Co1 Cu3 O8 Pd4 (R-3m, no. 166) was studied in DFT (r2SCAN) (remark: doubtful: the reference from which the result counts may be unsound), where its energy of mixing from PdCoO2 and PdCuO2 in the R-3m structure equals -26.04 meV/atom.